Compound	Symmetry	System	Functional	Remark	Result	measured
monoclinic CaMg11Pd intermetallic	C2/m	neutral calcium vacancy (VCa)	DFT-r2SCAN	-	total magnetic moment change ΔM upon vacancy formation 0.00 μ_B	-
orthorhombic Mg2HfS4 (magnesium hafnium sulfide)	Cmmm	spin polarization neglected	DFT-r2SCAN	-	ρ 4.15 g/cc; cohesive energy Ec 4.80 eV atom⁻¹	-
N-Nb2O5	C2/m	-	DFT-HSE06	-	computed lowest direct bandgap 3.61 eV; computed band-gap energy (incl. SOC) 3.19 eV; ρ 4.51 g/cc; energy above the convex hull of competing phases -76 meV/atom	Nb2O5 (U3O8 type): band gap = 3.3 eV; Nb2O5 (orthorhombic, Pbam): band gap = 3.5 eV; Nb2O5 (phase not stated): density = 4.46 g/cm³
CaNb2O6	Pbcn	-	DFT-HSE06	-	computed lowest direct bandgap 5.54 eV; computed band-gap energy (incl. SOC) 5.46 eV; ρ 4.71 g/cc; energy above the convex hull of competing phases -34 meV/atom	density = 4.72 g/cm³
Fe3Co4Si	I-4m2	-	DFT-r2SCAN	-	ρ 8.03 g/cc; energy above the convex hull of competing phases 155 meV/atom; cohesive energy Ec 4.86 eV atom⁻¹; N(EF) 0.57 per eV per atom	-
monoclinic Ca4ZnFe3Si8O24	P2	-	r²SCAN+U	the magnetic order is undecided	largest site-resolved magnetic moment 3.49 μ_B; saturation magnetic polarisation Js 0.10 T; energy gain of the FM state over the most stable alternative spin configuration -1 meV per magnetic atom	-
tetragonal Zr2WSi2 (zirconium tungsten silicide)	P4/mbm	-	DFT-r2SCAN	-	specific surface energy of the easiest face in its most favourable termination 2.09 J/m²	-
ScAl3N4	Cm	-	DD-RSH-CAM	-	computed electronic band gap 5.7 eV	-
triclinic Ag16Cu8IrP7Se32	P1	-	DFT-r2SCAN	-	ρ 5.84 g/cc; energy above the convex hull of competing phases 43 meV/atom; cohesive energy Ec 3.11 eV atom⁻¹	-
Zr2Mn3Ni4	C2/m	-	DFT-r2SCAN	-	ρ 7.73 g/cc; energy above the convex hull of competing phases 71 meV/atom; cohesive energy Ec 4.68 eV atom⁻¹; N(EF) 0.70 per eV per atom	-
Sc5As2S	Pnma	(011) surface	DFT-r2SCAN	on (011), next to Sc	energy barrier for H2 dissociation from the molecularly adsorbed state (r²SCAN) 0.01 eV; r2SCAN dissociative adsorption energy of H2 (adjacent fragments) -1.62 eV; transition-state energy ETS for dissociative adsorption of H2 (r²SCAN) -0.28 eV	-
rhombohedral NaAsF6	R-3	-	DFT-HSE06	-	computed lowest direct bandgap 8.41 eV	-
monoclinic Li4Mn3Ti5O16 (lithium manganese titanium oxide)	Pm	-	r²SCAN+U	-	G-modulus 60 GPa; Young's modulus 154 GPa	-
tetragonal Ta8Ag intermetallic	I4/mmm	-	DFT-r2SCAN	-	total magnetic moment per atom 0.0 Bohr magnetons per atom	-
C40 TaSi2 (10-12) surface	-	-	DFT-r2SCAN	-	surface energy σ 2.3 J/m²	-
rhombohedral V15SbSi8O56	R3	-	DFT-r2SCAN	-	cell volume per atom 13 Å³ per atom	-
Tl24CaHg7Br40	I-4m2	-	HSEsol	-	cell volume per atom 32 Å³ per atom	-
cubic Cd15InSe16 (cadmium indium selenide)	Im-3m	-	B3LYP	-	formation energy from the elements -0.6 eV atom⁻¹	-
Heusler Co2VAl	-	-	DFT-r2SCAN	-	G-modulus 122 GPa; Young's modulus 306 GPa	-
cubic ZrRuH3 (zirconium ruthenium hydride)	Pm-3m	(110)-oriented surface	r²SCAN+rVV10	-	surface energy σ 0.2 J/m²	-
AlB2-type ScB2	-	-	DFT-r2SCAN	-	ρ 3.67 g/cc; cohesive energy Ec 6.36 eV atom⁻¹; N(EF) 0.283 per eV per atom	density = 3.67 g/cm³ (hexagonal, theoretical density)
orthorhombic Li3Sr2Sn5 intermetallic	Ibam	(211)-oriented surface	DFT-r2SCAN	perhaps lowered by a distortion	surface energy σ 0.5 J/m²	-
NaCl-type ScO	-	-	DFT-r2SCAN	-	formation energy from the elements -3.1 eV atom⁻¹	-
monoclinic Ag8In8OTe7Se8	C2	-	HSEsol	-	total magnetic moment per atom 0.0 Bohr magnetons per atom	-